Computed values

## LaIrO4 (#14), (100)-oriented surface
r²SCAN results
adsorption energy of whole H2 in r2SCAN: -0.09 eV

## Ti7VO8(SO4)8 (#1)
HSEsol results
remark: the magnetic order is undecided
largest atomic moment: 0.69 μB
magnetisation: 0.02 T